{"compound": "Na2MnCl5", "space_group": "Cmcm", "method": "r2SCAN+U+rVV10", "enthalpy of formation [eV atom⁻¹]": -1.64}
{"compound": "Am2CCl2N2", "space_group": "C2/m, No. 12", "method": "r2SCAN", "effective mass of electrons in the [101] direction [m_e]": 0.84, "electron mass parallel to the b-axis [m_e]": 0.86, "effective mass m_n* for electrons 17° away from [10−1] [m_e]": 1.1}